DFT results

r2SCAN predicts that In6CN2 [C2/m] (on the lattice of Sc6CN2) has a calculated VBM–CBM gap of 0.00 eV. HSE06+D3(BJ) predicts that VPtSe3Te [#8] (+2% equibiaxial strain in (100)) has a calculated VBM–CBM gap of 0.00 eV. PBEsol gives Ti2MnNi2CoAl2 [P-4m2] (on the lattice of Ti2MnRh2CoAl2) a calculated VBM–CBM gap of 0.00 eV. BEEF-vdW gives Cu5CoAl4 [P4/mmm] a calculated VBM–CBM gap of 0.00 eV. sX-LDA gives Sr2CaBN3 [P4/mmm] a calculated VBM–CBM gap of 1.18 eV. HSE06 gives BeCd5S6 [P3m1] a calculated VBM–CBM gap of 2.34 eV. HSE06 gives ScMnPb [#62] a calculated VBM–CBM gap of 0.00 eV. BEEF-vdW gives CdZn4Se3Te2 [#8] a calculated VBM–CBM gap of 0.57 eV.